YKO2(11-20) surface in P63/mmc, thickness t = 5.1 Å
functional: LDA
ionization potential: 3.30 eV

BiIn2O2 in Fmmm
functional: r²SCAN
volume: 19.1 Å³/atom

Y8IrZn2 in P-1, neutral Ir interstitial, 33-atom cell, from the pure elements
functional: r²SCAN
formation energy: -1.42 eV

NiRu5(10-10) surface in R32, thickness t = 4.0 Å
functional: BEEF-vdW
density of states within about 0.2 eV of the Fermi level: 1.535 states/eV per atom

Mo2VC2(11-20) surface in R-3m, thickness t = 5.9 Å
functional: r²SCAN
density of states within about 0.2 eV of the Fermi level: 0.715 states/eV per atom

NbTa2B4 in P1
functional: GGA-PBEsol
formation energy: -0.84 eV/atom

Y5CuIn4 in P4/mmm
functional: GGA-PBEsol
volume: 24.4 Å³/atom

chromium gallium carbide MAX phase, point defect Ge_C, substitution level 1/8
functional: r²SCAN
density of states within about 0.4 eV of the Fermi level: 0.565 states/eV per atom
spin polarisation near the Fermi level: 27.59 %
net spin moment of the cell: 27.88 μB
largest spin moment on one atom: 2.305 μB

strontium thioaluminate in Cccm, point defect Sr_Al⁰, 28-atom host supercell, chemical potentials taken from the elemental phases
functional: r²SCAN
formation energy: 1.34 eV

V2PtTe6, isolated sheet
functional: r²SCAN
lattice constant a: 3.701 Å
lattice constant b: 19.86 Å
height between the outermost atoms: 3.684 Å

Ba2Ir2AlIn7 in P2/m
functional: r²SCAN
volume: 25.0 Å³/atom

Ti3C2N(010) surface in Immm, thickness t = 6.4 Å
functional: SevenNet-0 (machine-learned potential)
surface energy: 1.79 J/m2

ScKS2(11-20) surface in R-3m, thickness t = 5.7 Å
functional: HISS
electron affinity: 2.15 eV

Hg6Mg4Te5S3Se2 in C2
functional: HSE
energy of mixing from Mg2Hg3S4Se and Mg2Hg3Te4Se in the I-4m2 structure: 34.84 meV/atom

MoNbTa2Se8 in P-6m2, point defect In_Nb, substitution level 1/4
functional: rVV10
density of states within about 0.4 eV of the Fermi level: 0.533 states/eV per atom

Na3H2I, (100) thin film, film thickness ~9 Å, plane indexed on the ordered lattice, Rb replacing the outermost Na atoms
functional: HSE
electron affinity: 0.60 eV

Pt2La3 in R-3
functional: optB88-vdW
density of states within about 0.4 eV of the Fermi level: 0.936 states/eV per atom

Nb8Sn3AuC4 in Imm2
functional: r²SCAN
volume: 15.7 Å³/atom

Sc2CoP in Amm2
functional: vdW-DF3-opt2
density of states within about 0.4 eV of the Fermi level: 0.697 states/eV per atom

PdSeI2(110) surface in P-1, thickness t = 10.7 Å
functional: LDA
remark: doubtful: it includes the strain energy of another functional's geometry
surface energy: 0.28 J/m2

Sn2Zn2CaSr(11-20) surface in P3m1, thickness t = 7.0 Å
functional: GGA-PBEsol
mean distance to the nearest neighbour: 2.901 Å
distance between the film's outermost nuclei: 5.007 Å
shortest distance between two atoms: 2.695 Å

hafnium germanate(100) surface in P-421m, thickness t = 11.6 Å
functional: HSE
electron affinity: 3.73 eV

ZnNa2Ge2Se6 in Fmmm, point defect Cd_Zn, substitution level 1/4
functional: HSE
theoretical widest gap near the Fermi level: 2.440 eV
theoretical gap between filled and empty levels: 2.440 eV
measured: undoped ZnNa2Ge2Se6 (tetragonal): band gap 2.36 eV

CuAu4Pd3(010) surface in C2/m, thickness t = 10.0 Å
functional: r²SCAN
surface energy: 1.39 J/m2